DFT results

| formula | space group | theory | result |
|---|---|---|---|
| Li2Ba2CeSe5 | C2/m, monoclinic | r2SCAN+rVV10 | average Li Bader charge 0.87 e; average Ba Bader charge 1.46 e; average Ce Bader charge 1.84 e; average Se Bader charge -1.30 e |
| Y8P3Te4S | R-3m, rhombohedral | r2SCAN+rVV10 | occupied Te 5p band centre relative to E_F -3.95 eV; n(S 3p) per atom summed over filled states 4.7; occupied S 3p band centre relative to E_F -5.35 eV |
| V2Se3 | C2/m, monoclinic | r2SCAN+rVV10 | conduction-band effective mass along b 1.0 m0; electron effective mass perpendicular to the ab plane 1.9 m0; electron effective mass along the a axis 25 m0 |
| YIn7 | Fm-3m, cubic | r²SCAN | E_form -0.22 eV per atom |
| V10Ge6C | P-31m | r²SCAN | electric field gradient V_zz at Ge -9.48 ×10²¹ V/m²; EFG asymmetry parameter η at the Ge site 0.90; magnitude of C_Q(Ge) 45.0 MHz; Ge NQR frequency ν_NQR (highest line) 6.98 MHz; electric field gradient V_zz at C -0.37 ×10²¹ V/m²; EFG asymmetry parameter η at the C site 0.00 |
| HfTiNbZn | P4mm, tetragonal | r²SCAN | C11 126 GPa; C12 116 GPa; C13 92.1 GPa; C33 140 GPa; C44 56.9 GPa; C66 60.9 GPa |
| CsAg(SeO4)2 | C2/m, monoclinic | r²SCAN | electron effective mass 2.60 m0 |
| SrV2(P2O7)2 | P-1, triclinic | r2SCAN+U | electron effective mass 21.00 m0 |